Calculations on a Ga atom (bonded to 4 O at 1.81 to 1.85 Å) in amorphous InGaZnO4 of low density (5.24 g/cm³) (defect-free, quenched sample 1) with r2SCAN with semicore states (remark: such values missed their lab check; a learned potential made the glass) yield a ⁷¹Ga NMR quadrupolar coupling parameter C_Q of 15.0 MHz.